Within LAK on r2SCAN geometries, an O atom (bonded to 1 In, 1 Ga and 1 Zn; to 1 In and 2 Ga without the defect; 3.10 Å from the defect) at an O vacancy holding two H (charge +2; as one H on metal and a hydroxyl; the missing O was bonded to 2 Ga and 1 Zn; nearest metals Ga at 1.7 Å, Ga at 1.9 Å, In at 4.0 Å, Ga at 4.0 Å and Zn at 4.2 Å) in amorphous InGaZnO₄ with a low mass density of 5.24 g cm⁻³ (remark: such values missed their lab check; a learned potential made the glass) is found to have a quadrupole coupling C_Q of ¹⁷O of -3.61 MHz.